Calculated properties

| Compound | Case | Theory | Remark | Fraction of the CBM state localized on layer 1 from the bottom [%] | Fraction of the CBM state localized on layer 2 from the bottom [%] | Fraction of the CBM state localized on layer 3 from the bottom [%] | Fraction of the CBM state localized on layer 4 from the bottom [%] |
|---|---|---|---|---|---|---|---|
| 4-layer GaSe with AbbA CaaC BccB CbbC stacking | anion positions in capital letters, lowest atomic plane first | rev-vdW-DF2 with spin-orbit coupling | not checked against measurements | 20 | 28 | 30 | 22 |